With DFT-PBEsol, we obtain for CdZn2O3 (Imm2, No. 44) (+0.75% biaxial strain in the (001) plane) an energy relative to the unstrained cell of 0.320 meV/atom and a mean in-plane stress, positive in tension of 0.547 GPa.
With PET-OMat-S (machine-learned potential), we obtain for Ba4BiSb (I4mm, No. 107) (-1% biaxial strain in the (001) plane) an energy relative to the unstrained cell of 1.080 meV/atom and a mean in-plane stress, positive in tension of -0.393 GPa.
Calculations on GaAl4P5 (I-4m2, No. 119) (-1% biaxial strain in the (001) plane) with AM05 yield an energy relative to the unstrained cell of 1.699 meV/atom and a mean in-plane stress, positive in tension of -1.335 GPa.
With Stillinger-Weber (force field), we obtain for Zn2Cd2SeTe3 (R3m) (-3.6% biaxial strain in the (0001) plane) an energy relative to the unstrained cell of 22.02 meV/atom and a mean in-plane stress, positive in tension of -3.467 GPa.